DFT results

We ran r2SCAN+rVV10 on SbAsTeSe2 [R3m] and found that its enthalpy of formation is -0.16 eV/atom.

We ran r2SCAN on MgCu<sub>2</sub>SiSe<sub>4</sub> [I-42m] and found that its enthalpy of formation is -0.64 eV/atom.

We ran r2SCAN+U on V<sub>4</sub>CaO<sub>8</sub> [Cm] and found that its enthalpy of formation is -2.60 eV/atom.

When SrNaP [P-62m] is calculated with r2SCAN+rVV10, the enthalpy of formation is -1.00 eV/atom.